Calculated properties

At the DFT (PBE) level, tetragonal HfAgGa2 [P4/mmm, #123] shows a density of states N(E) averaged over approximately EF ± 0.4 eV of 0.356 states/eV per atom.
According to DFT (r2SCAN), a gallium dopant on a tin site (Ga_Sn) in Zr2CSn MAX phase (dopant: Ga, 25%) has a density of states N(E) averaged over approximately EF ± 0.4 eV of 0.332 states/eV per atom.